Simulation summary

Crystal  Space group  Theory  Result
Na2LiRhH6  P-3m1  PBEsol+DMFT  largest lasting moment of a d shell in the paramagnet 0.021 μB; largest instantaneous moment of a d shell 1.038 μB
GaAsO4  F-43m, no. 216  TM  electron effective mass 0.33 m_e
Sc3AlAsS3  Immm  optB86b-vdW  density of states within about 0.4 eV of the Fermi level 0.451 states/eV per atom
Zn4CuSi  P4/mmm, no. 123  DFT-PBEsol  resistivity at 300 K 8.0 μΩ cm
Sc3S4  I4/mmm, no. 139  AM05  volume 19.1 Å³/atom
CdZn3S3Te  Cm, no. 8  DFT-PBEsol  elastic Debye temperature 262.8 K
Ga2BP3  Cmc21  MS0  calculated smallest direct gap 2.093 eV
Y6MoO12  R-3  DFT (LDA)  hole mass (harmonic mean over directions) 2.110 m_e